Q: What does optB88-vdW//rev-vdW-DF2 give for N adatoms on the mixed Ru–Si-terminated (110) surface of CsCl-type RuSi (cell cross-section 0.97 nm^2) (remark: not checked against measurements; the surface itself rearranges; lies above a mixture of thinner and denser layers in rev-vdW-DF2)?
A: The mean formation energy per adsorbate (10.3 per nm², against N2(g)) is -0.03 eV and the mean formation energy per adsorbate (13.4 per nm², against N2(g)) is 0.03 eV.

Task: estimate the RPBE//rev-vdW-DF2 result for an adlayer of CH3O on Si-terminated TaSi2(10-12) (1.53 nm² cell) (remark: not checked against measurements).
Answer: mean formation energy per adsorbate (0.7 per nm², against CH4(g), H2O(g) and H2(g)) 0.55 eV, mean formation energy per adsorbate (2.6 per nm², against CH4(g), H2O(g) and H2(g)) 0.67 eV, mean formation energy per adsorbate (3.9 per nm², against CH4(g), H2O(g) and H2(g)) 0.69 eV, mean formation energy per adsorbate (5.2 per nm², against CH4(g), H2O(g) and H2(g)) 0.68 eV and mean formation energy per adsorbate (6.5 per nm², against CH4(g), H2O(g) and H2(g)) 0.77 eV

Task: estimate the rev-vdW-DF2 result for adsorbed CHC on the Co/Si-terminated (110) surface of CoSi2 (cell cross-section 1.21 nm^2) (remark: not checked against measurements; the surface itself rearranges; at best metastable in rev-vdW-DF2).
Answer: mean formation energy per adsorbate (9.9 per nm², against CH4(g) and H2(g)) 3.74 eV

Q: What does RPBE//rev-vdW-DF2 give for the (001) facet of θ-CuAl2, Al-terminated, with adsorbed CN (cell cross-section 1.46 nm^2) (remark: not checked against measurements; the surface itself rearranges; lies above a mixture of thinner and denser layers in rev-vdW-DF2)?
A: The mean formation energy per adsorbate (5.5 per nm², against CH4(g), NH3(g) and H2(g)) is 2.76 eV and the mean formation energy per adsorbate (8.2 per nm², against CH4(g), NH3(g) and H2(g)) is 3.01 eV.

Q: What does rev-vdW-DF2 give for the molybdenum (321) surface with adsorbed CN (cell cross-section 1.11 nm^2)?
A: The mean formation energy per adsorbate (9.9 per nm², against CH4(g), NH3(g) and H2(g)) is 1.04 eV and the mean formation energy per adsorbate (10.8 per nm², against CH4(g), NH3(g) and H2(g)) is 1.19 eV.

Task: estimate the r2SCAN+rVV10//rev-vdW-DF2 result for IrAl(110) (Al/Ir termination) with a cyclopentadienyl adlayer (cell cross-section 1.79 nm^2) (remark: not checked against measurements; a forced packing, past saturation).
Answer: mean formation energy per adsorbate (4.5 per nm², against CH4(g) and H2(g)) 6.10 eV

Task: estimate the optB88-vdW//rev-vdW-DF2 result for atomic F overlayer on the Al-Ni co-terminated (110) face of NiAl (cell cross-section 0.94 nm^2) (remark: not checked against measurements; the surface itself rearranges; at best metastable in rev-vdW-DF2; may be far too high, as forms that rebuild the surface were set aside).
Answer: mean formation energy per adsorbate (16.0 per nm², against F2(g)) -3.93 eV

Q: What does optB88-vdW//rev-vdW-DF2 give for the SiF* adlayer on HfSi(210) (Si termination, b < c < a) (cell cross-section 1.07 nm^2) (remark: not checked against measurements; at best metastable in rev-vdW-DF2)?
A: The mean formation energy per adsorbate (0.9 per nm², against HF(g), SiH4(g) and H2(g)) is -1.26 eV.